Calculated properties

Within transition-state theory on optB88-vdW//r²SCAN+rVV10, bis(ethylcyclopentadienyl)ruthenium adsorbed on a full inhibitor layer of acetic acid (bound by AcOH + OH* → C2H3O2* + H2O; 3.4 per nm²), less one molecule per cell, on OH-terminated amorphous SiO2 (4.1 OH nm⁻²) (1.45 nm² cell, gas at 10 Pa) (remark: not checked against measurements; one patch of a glass that a learned potential made; the slab has a lower form; with estimated vibrations) is found to have a log10 of the equilibrium fractional coverage by the intact molecule, ignoring reactions (250 °C) of -5.3.